First-principles data

## HfZrN$_{2}$ (P4/mmm, no. 123), (1 1 0) slab, t$_{film}$ = 4.5 Å
GGA-PBEsol results
average nearest-neighbor distance ⟨d$_{NN}$⟩: 2.198 Å
height difference between the highest and lowest nuclei in the film: 2.345 Å
minimum distance between any two atoms: 2.163 Å

## theta-Al2O3 (C2/m), (100) surface, 5.8 Å film
PBE0@PBE results
calculated direct gap E$_{g}$,dir: 6.756 eV
expt.: bulk Al2O3 (α, R-3c): band gap 8.8 eV (300 K)